Q: What does PBEsol on r²SCAN+rVV10 geometries give for rutile TiO2 ((100) film at -0.5% biaxial strain, space group Pnnm, the ideal rutile cell's axes) (remark: not checked against measurements)?
A: The average BEC of Ti along a is 6.32 e, the mean Ti BEC along b is 6.21 e, the mean Born effective charge Z*cc of Ti is 7.65 e, the average BEC of O along a is -3.16 e, the mean O BEC along b is -3.10 e and the mean Born effective charge Z*cc of O is -3.83 e.